Calculated properties

[GGA-PBEsol] NbPtCu4 [F-43m], -0.8% biaxial strain parallel to (110): lowest zone-center optical phonon frequency (negative if imaginary) = 100.3 cm^-1